Computed values

## monoclinic HfO2 [P21/c], Ca on Hf's site next to W on Hf's site, charge -2, spin 1, about C1 symmetry, nucleus: W with 7 O at 1.97 to 2.21 Å, part of the defect and with the most spin
PBEsol on HSE06 geometries results
remark: transition-metal guests' couplings missed their lab check; the orbital term is left out, and may be large; the isotropic part lacks core polarization
axial ¹⁸³W hyperfine coupling b (A∥ = a + 2b): 10.2 MHz